r2SCAN+rVV10 predicts that Sn(NMe2)4 adsorbed on bare InP(110) (adsorbed as the whole molecule, 0.68 per square nanometre) (remark: partly dissociated, with a bond stretched by over 18%; at best metastable, as a reacted form is lower in r2SCAN+rVV10) has a shortest adsorbate–surface Sn–P distance of 2.60 Å, a shortest adsorbate–surface N–In distance of 2.25 Å, a largest adsorption-induced change in Sn-N bond length of 0.374 Å, a largest adsorption-induced change in C-N bond length of -0.024 Å and a largest adsorption-induced change in C-H bond length of 0.020 Å.